{"compound": "dissociation of gaseous Sb(SH)3 into Sb(SH)2 and SH", "method": "ωB97M-V//ωB97X-D3(BJ)", "remark": "not checked against measurements", "bond dissociation energy at 0 K [eV]": 2.51}
{"compound": "gas-phase dissociation OiPr → Me2CO + H", "system": "parent molecule: isopropoxyl radical", "method": "ωB97M-V//ωB97X-D3(BJ)", "remark": "not checked against measurements", "bond dissociation energy at 0 K [eV]": 0.46}
{"compound": "the gas-phase dissociation AlH(SiH3) → Al(SiH3) + H", "method": "r2SCAN-D4//ωB97X-D3(BJ)", "remark": "not checked against measurements", "bond dissociation energy at 0 K [eV]": 2.42}
{"compound": "gas-phase dissociation ZrCl2(NMe2)2 → ZrCl(NMe2)2 + Cl", "method": "PBE0-D3(BJ)//ωB97X-D3(BJ)", "remark": "not checked against measurements", "bond dissociation energy at 0 K [eV]": 5.15}
{"compound": "gas-phase dissociation Si(O)Me2 → Si(O)Me + CH3", "method": "r2SCAN-D4//ωB97X-D3(BJ)", "remark": "not checked against measurements", "bond dissociation energy at 0 K [eV]": 3.34}
{"compound": "gas-phase dissociation SiBr(NMe2) → Si(NMe2) + Br", "method": "PBE0-D3(BJ)//ωB97X-D3(BJ)", "remark": "not checked against measurements", "bond dissociation energy at 0 K [eV]": 3.79}
{"compound": "vapor-phase elimination of atomic O from ReO3 to give ReO2", "method": "B2GP-PLYP-D3(BJ)//ωB97X-D3(BJ)", "remark": "not checked against measurements", "bond dissociation energy at 0 K [eV]": 6.73}
{"compound": "the gas-phase dissociation PdCl2 → PdCl + Cl", "method": "CCSD(T)//ωB97X-D3(BJ)", "remark": "not checked against measurements", "bond dissociation energy at 0 K [eV]": 2.19}
{"compound": "vapor-phase elimination of atomic F from CHFClI to give CHClI", "method": "CCSD(T)//ωB97X-D3(BJ)", "remark": "not checked against measurements", "bond dissociation energy at 0 K [eV]": 4.51}
{"compound": "the gas-phase dissociation AlH2(OSiMe3) → AlH(OSiMe3) + H", "method": "B2GP-PLYP-D3(BJ)//ωB97X-D3(BJ)", "remark": "not checked against measurements", "bond dissociation energy at 0 K [eV]": 3.49}
{"compound": "gas-phase dissociation GeCl3(acac) → GeCl3 + acac", "system": "acac: acetylacetonato", "method": "PBE0-D3(BJ)//ωB97X-D3(BJ)", "remark": "not checked against measurements", "bond dissociation energy at 0 K [eV]": 2.86}
{"compound": "the gas-phase dissociation SiMe(NMe2)3 → Si(NMe2)3 + CH3", "method": "ωB97M-V//ωB97X-D3(BJ)", "remark": "not checked against measurements", "bond dissociation energy at 0 K [eV]": 4.04}
{"compound": "gas-phase fragmentation of CF3CF=CH2 into CF3CCH2 and atomic fluorine", "system": "parent molecule: 2,3,3,3-tetrafluoropropene", "method": "CCSD(T)//ωB97X-D3(BJ)", "remark": "not checked against measurements", "bond dissociation energy at 0 K [eV]": 5.25}
{"compound": "the gas-phase dissociation TiCp2Cl2 → TiCpCl2 + Cp", "method": "ωB97M-V//ωB97X-D3(BJ)", "remark": "not checked against measurements", "bond dissociation energy at 0 K [eV]": 2.15}
{"compound": "gas-phase dissociation Ni(EtCp)H → Ni(EtCp) + H", "method": "ωB97M-V//ωB97X-D3(BJ)", "remark": "not checked against measurements", "bond dissociation energy at 0 K [eV]": 2.83}
{"compound": "the gas-phase dissociation AlOI → AlO + I", "method": "CCSD(T)//ωB97X-D3(BJ)", "remark": "not checked against measurements", "bond dissociation energy at 0 K [eV]": 2.96}
{"compound": "gas-phase dissociation SiMe2(NHSiMe3) → SiMe(NHSiMe3) + CH3", "method": "r2SCAN-D4//ωB97X-D3(BJ)", "remark": "not checked against measurements", "bond dissociation energy at 0 K [eV]": 2.23}
{"compound": "gas-phase dissociation InMeBr → InBr + CH3", "method": "B2GP-PLYP-D3(BJ)//ωB97X-D3(BJ)", "remark": "not checked against measurements", "bond dissociation energy at 0 K [eV]": 0.51}
{"compound": "dissociation of gaseous Mo(CO)2(NO) into Mo(CO)(NO) and CO", "method": "B2GP-PLYP-D3(BJ)//ωB97X-D3(BJ)", "remark": "not checked against measurements; spin-contaminated; a ground state's spin is unsure", "bond dissociation energy at 0 K [eV]": 1.90}
{"compound": "the gas-phase dissociation TiBr4 → TiBr3 + Br", "method": "r2SCAN-D4//ωB97X-D3(BJ)", "remark": "not checked against measurements", "bond dissociation energy at 0 K [eV]": 3.52}
{"compound": "vapor-phase elimination of atomic I from SiH2FI to give SiH2F", "method": "CCSD(T)//ωB97X-D3(BJ)", "remark": "not checked against measurements", "bond dissociation energy at 0 K [eV]": 3.25}
{"compound": "gas-phase dissociation GeMe(OH)3 → GeMe(OH)2 + OH", "method": "r2SCAN-D4//ωB97X-D3(BJ)", "remark": "not checked against measurements", "bond dissociation energy at 0 K [eV]": 4.35}
{"compound": "dissociation of gaseous Co(PF3)2 into Co(PF3) and PF3", "method": "PBE0-D3(BJ)//ωB97X-D3(BJ)", "remark": "not checked against measurements; the double hybrid and the other functionals disagree", "bond dissociation energy at 0 K [eV]": 1.50}
{"compound": "vapor-phase elimination of atomic S from AsS2 to give AsS", "method": "CCSD(T)//ωB97X-D3(BJ)", "remark": "not checked against measurements", "bond dissociation energy at 0 K [eV]": 2.53}